Computed values

Ag at the Σ9 (111)/(-1-15)[1-10] asymmetric tilt grain boundary in fcc Cu, one solute atom per 1.00 nm² by r²SCAN (remark: not checked against measurements) -> E(solute at its as-cleaved free-surface site) − E(solute on a substitutional site in bulk Cu) -0.60 eV